Computed values

Compound; Symmetry; Theory; Result
orthorhombic gallium monoxide; Imm2, no. 44; r²SCAN; computed direct band gap 2.101 eV
orthorhombic In2Ag2Au2BiSb; Amm2, no. 38; PET-OMAD-S (machine-learned potential); "modulus of rigidity (Hill average) 18.49 GPa; E_Hill 51.34 GPa; frequency of the highest optical mode at Γ in the computed cell 150.1 1/cm; isotropic Poisson ratio (VRH) 0.388; longitudinal wave velocity of the polycrystalline aggregate 3.003 km/s; shear sound speed (polycrystalline) 1.283 km/s"